Calculated properties

CsSO3F (P21/c) by r2SCAN -> mean on-site interatomic force constant (IFC) for Cs 31 N/m, mean on-site interatomic force constant (IFC) for S 1288 N/m, mean on-site interatomic force constant (IFC) for O 397 N/m, mean on-site interatomic force constant (IFC) for F 169 N/m
NbSe2Br2 (C2/m) by r2SCAN+rVV10 -> mean on-site interatomic force constant (IFC) for Nb 296 N/m, mean on-site interatomic force constant (IFC) for Se 170 N/m, mean on-site interatomic force constant (IFC) for Br 82 N/m